r²SCAN gives Ca3(BO3)2 (space group P-1) an electron mass 10° off the [111] direction of 0.53 m_0, an electron mass 16° off the [1$\bar{1}$0] direction of 0.83 m_0 and an electron mass 16° off the [11$\bar{1}$] direction of 0.84 m_0. r²SCAN+rVV10 gives I4 K1 Sb1 (space group C2/m) an electron effective mass along the b axis of 0.25 m_0, an electron mass 3° off the [10$\bar{1}$] direction of 8.0 m_0 and an electron mass 24° off the [101] direction of 14 m_0. r²SCAN+rVV10 predicts that C$_4$H$_{14}$Cl$_4$N$_2$Sn (space group P2$_1$/c) has an electron effective mass along the b axis of 1.6 m_0, an electron mass 3° off the [10$\bar{1}$] direction of 11 m_0 and an effective mass of electrons at an angle of 26° to the normal of the (100) plane of 41 m_0. r²SCAN+rVV10 gives C$_{21}$H$_{15}$N$_3$O (space group P$\bar{1}$) an electron m* at 2° relative to the a axis of 6.8 m_0. r²SCAN gives SrCaHf2O6 (space group Imm2) a m$_e$*[100] of 0.48 m_0, an electron effective mass along c of 0.58 m_0 and an electron effective mass along the b axis of 1.9 m_0. r²SCAN gives Li2 Pm1 Se4 Sm1 (space group P2/m) an effective mass of electrons at an angle of 6° to the crystallographic c axis of 0.42 m_0, an electron effective mass along the b axis of 0.43 m_0 and an effective mass of electrons at an angle of 6° to the normal of the (100) plane of 0.52 m_0. r²SCAN+rVV10 gives Cs1 Rb1 S2 Se1 Si1 (space group C2/m) an electron mass 15° off the [101] direction of 0.73 m_0, an electron effective mass along the b axis of 1.1 m_0 and an electron mass 7° off the [10$\bar{1}$] direction of 3.6 m_0. r²SCAN predicts that H6 K2 Na1 Rh1 (space group P$\bar{3}$m1) has an in-plane electron effective mass m*$_{ab}$ of 0.81 m_0 and an electron effective mass along c of 0.80 m_0. r²SCAN gives Ba$_5$V$_3$O$_{12}$Cl (barium chlorovanadate) (space group P6$_3$/m) an in-plane electron effective mass m*$_{ab}$ of 44 m_0 and an electron effective mass along c of 6.4 m_0. r²SCAN predicts that Au1 S3 Sn1 Y1 (space group Cmcm) has a m$_e$*[100] of 0.41 m_0, an electron effective mass along c of 0.45 m_0 and an electron effective mass along the b axis of 0.49 m_0. r²SCAN+rVV10 predicts that ordered In$_{0.5}$Ga$_{0.5}$Br$_2$ (space group P2/c) has an effective electron mass at 3° to the ab-plane normal of 0.50 m_0, an electron effective mass along the b axis of 0.80 m_0 and an electron m* at 3° relative to the a axis of 0.91 m_0. r²SCAN gives Lu4 O4 Se3 (space group Amm2) a m$_e$*[100] of 0.070 m_0, an electron effective mass along the b axis of 1.7 m_0 and an electron effective mass along c of 6.3 m_0. r²SCAN gives Ag1 Li1 O6 Pa2 (space group R3) an in-plane electron effective mass m*$_{ab}$ of 3.2 m_0 and an electron effective mass along c of 2.4 m_0. r²SCAN+rVV10 gives C5H3CdN5O2 (space group P21/c) an electron mass 7° off the [10$\bar{1}$] direction of 5.7 m_0, an electron effective mass along the b axis of 11 m_0 and an effective electron mass at 20° to the ab-plane normal of 18 m_0. r²SCAN+rVV10 gives GeSe (germanium monoselenide) (space group Cmcm) an electron effective mass along the b axis of 0.10 m_0, a m$_e$*[100] of 1.3 m_0 and an electron effective mass along c of 1.6 m_0. r²SCAN+U+rVV10 gives Ba1 Ca2 Cl8 Mn1 (space group P2/m) an electron effective mass along the b axis of 1.5 m_0, an electron mass 18° off the [101] direction of 4.9 m_0 and an electron mass 17° off the [10$\bar{1}$] direction of 11 m_0. r²SCAN+U+rVV10 predicts that Br5 K1 Mn1 Zn1 (space group C2/c) has an effective electron mass at 2° to the ab-plane normal of 0.36 m_0, an electron effective mass along the b axis of 0.39 m_0 and an electron m* at 2° relative to the a axis of 0.48 m_0. r²SCAN+U gives Mg1 O16 Ti3 V5 (space group P1) an electron m* at 6° relative to the a axis of 1.5 m_0 and a conduction-band effective mass 6° off the ac-plane normal of 7.1 m_0. r²SCAN+U gives Fe2 O8 P2 Ra1 (space group P$\bar{1}$) an electron effective mass along the b axis of 4.7 m_0. r²SCAN+rVV10 predicts that C$_{18}$H$_{16}$ (space group P2$_1$/c) has an electron effective mass along the b axis of 1.4 m_0, an effective mass of electrons at an angle of 4° to the normal of the (100) plane of 1.6 m_0 and an effective mass of electrons at an angle of 4° to the crystallographic c axis of 12 m_0. r²SCAN+rVV10 predicts that Br1 Cl1 Fr1 (space group I4/mmm) has an in-plane electron effective mass m*$_{ab}$ of 7.4 m_0 and an electron effective mass along c of 0.77 m_0. r²SCAN+rVV10 predicts that C$_8$H$_8$N$_2$ (space group P2$_1$2$_1$2$_1$) has a m$_e$*[100] of 1.1 m_0, an electron effective mass along c of 3.6 m_0 and an electron effective mass along the b axis of 3.9 m_0. r²SCAN+rVV10 gives C$_{15}$H$_{15}$N$_3$O$_5$S (space group P$\bar{1}$) an electron m* at 9° relative to the a axis of 9.7 m_0 and an effective electron mass at 10° to the ab-plane normal of 41 m_0. r²SCAN+rVV10 predicts that Al1 Cs2 Na1 Sb2 (space group Ibam) has an electron effective mass along c of 0.37 m_0, a m$_e$*[100] of 0.49 m_0 and an electron effective mass along the b axis of 1.9 m_0. r²SCAN+rVV10 predicts that CmH$_2$Br (space group R$\bar{3}$m) has an in-plane electron effective mass m*$_{ab}$ of 3.6 m_0 and an electron effective mass along c of 40 m_0. r²SCAN gives BeO (beryllia) (space group I4/m) an in-plane electron effective mass m*$_{ab}$ of 0.58 m_0 and an electron effective mass along c of 0.76 m_0. r²SCAN predicts that RbBaPdF6 (space group Imma) has a m$_e$*[100] of 0.88 m_0, an electron effective mass along c of 7.8 m_0 and an electron effective mass along the b axis of 12 m_0. r²SCAN+rVV10 gives RbScGeS4 (space group P21/m) an electron effective mass along the b axis of 0.55 m_0, an electron m* at 3° relative to the a axis of 1.3 m_0 and an effective electron mass at 3° to the ab-plane normal of 22 m_0. r²SCAN+rVV10 predicts that C$_8$H$_{22}$Br$_2$Si$_3$ (space group C2/c) has a [101]-direction electron mass of 0.69 m_0, an electron effective mass along the b axis of 1.8 m_0 and an effective mass of electrons at an angle of 20° to the crystallographic c axis of 42 m_0. r²SCAN+rVV10 predicts that As$_2$S$_3$ (arsenic(III) sulfide) (space group C2/m) has an electron effective mass along the b axis of 0.18 m_0, an electron mass 6° off the [101] direction of 1.4 m_0 and an electron mass 15° off the [10$\bar{1}$] direction of 2.8 m_0. r²SCAN gives BaBi2Ga2O7 (space group C2) an electron effective mass along the b axis of 0.63 m_0, a m$_e$*[100] of 0.73 m_0 and a conduction-band effective mass normal to the (001) plane of 7.7 m_0. r²SCAN+rVV10 gives Cd1 Cs1 Np1 S3 (space group Cmcm) a m$_e$*[100] of 1.0 m_0, an electron effective mass along c of 1.0 m_0 and an electron effective mass along the b axis of 1.8 m_0.